ZrSiC2 in P3m1
functional: PET-MAD-S 1.6 (machine-learned potential)
elastic stiffness coefficient c44: 33.10 GPa
polycrystalline Poisson's ratio ν (Hill average): 0.313

fcc copper
functional: PBEsol
elastic stiffness coefficient c44: 94.20 GPa
polycrystalline Poisson's ratio ν (Hill average): 0.342
polycrystalline longitudinal sound velocity: 5.188 km/s
transverse elastic wave velocity in the polycrystal: 2.542 km/s
Debye characteristic temperature from elastic data: 378.0 K
experiment: C44 75.4 GPa (fcc), Poisson's ratio 0.343 (A1 (fcc)), longitudinal speed of sound 4.76 km/s (293 K, ultrasonic), transverse speed of sound 2.27 km/s (approximate), Debye temperature 343 K (low-temperature value)

B2 CoFe
functional: r2SCAN
elastic stiffness coefficient c44: 147.4 GPa
maximum site-projected spin moment: 3.106 μB
experiment: ordered moment 3 μB (B2, for Fe, ordered alloy, approximate value, polarised neutron diffraction)

Al3PAs2 in P3m1
functional: PET-MAD-S 1.6 (machine-learned potential)
elastic stiffness coefficient c44: 36.91 GPa
polycrystalline Poisson's ratio ν (Hill average): 0.254
empirically estimated Vickers hardness: 6.347 GPa
polycrystalline longitudinal sound velocity: 6.236 km/s
transverse elastic wave velocity in the polycrystal: 3.581 km/s
Debye characteristic temperature from elastic data: 422.0 K

Pb2HgS2Te in P3m1
functional: PBEsol
elastic stiffness coefficient c44: 13.09 GPa
polycrystalline Poisson's ratio ν (Hill average): 0.372
polycrystalline longitudinal sound velocity: 2.261 km/s
transverse elastic wave velocity in the polycrystal: 1.020 km/s
Debye characteristic temperature from elastic data: 110.2 K

ordered Sn₀.₂₅Ge₀.₃₇₅Si₀.₃₇₅ in P3m1
functional: SevenNet-l3i5 (machine-learned potential)
elastic stiffness coefficient c44: 22.14 GPa
polycrystalline Poisson's ratio ν (Hill average): 0.311
empirically estimated Vickers hardness: 3.787 GPa
polycrystalline longitudinal sound velocity: 4.529 km/s
transverse elastic wave velocity in the polycrystal: 2.370 km/s
Debye characteristic temperature from elastic data: 269.6 K

LiAuB₂C₂ in P3̄m1
functional: PET-OMat-S (machine-learned potential)
elastic stiffness coefficient c44: 6.96 GPa

In2GaPAs2 in I-4m2
functional: PBE
remark: doubtful
elastic stiffness coefficient c44: 39.36 GPa
polycrystalline Poisson's ratio ν (Hill average): 0.274
empirically estimated Vickers hardness: 4.456 GPa
polycrystalline longitudinal sound velocity: 4.351 km/s
transverse elastic wave velocity in the polycrystal: 2.429 km/s
Debye characteristic temperature from elastic data: 269.8 K

SrCaNb₂O₆ in P4/mmm
functional: MACE-MPA-0 (machine-learned potential)
elastic stiffness coefficient c44: 41.51 GPa
polycrystalline Poisson's ratio ν (Hill average): 0.333
polycrystalline longitudinal sound velocity: 7.318 km/s
transverse elastic wave velocity in the polycrystal: 3.662 km/s
Debye characteristic temperature from elastic data: 515.4 K

InCuO in P4₃22
functional: PBEsol
elastic stiffness coefficient c44: 7.91 GPa
polycrystalline Poisson's ratio ν (Hill average): 0.469
polycrystalline longitudinal sound velocity: 2.969 km/s
transverse elastic wave velocity in the polycrystal: 0.714 km/s
Debye characteristic temperature from elastic data: 92.97 K

Ti₂MoPt in Fm3̄m
functional: PBE
elastic stiffness coefficient c44: 75.42 GPa
polycrystalline Poisson's ratio ν (Hill average): 0.301
polycrystalline longitudinal sound velocity: 5.495 km/s
transverse elastic wave velocity in the polycrystal: 2.931 km/s
Debye characteristic temperature from elastic data: 390.9 K

MgZn₅O₆ in R3
functional: MACE-MPA-0 (machine-learned potential)
elastic stiffness coefficient c44: 36.47 GPa